When MgCdInGa3O8 (R3m) is calculated with HSE06@PBE, the calculated E_g is 3.49 eV.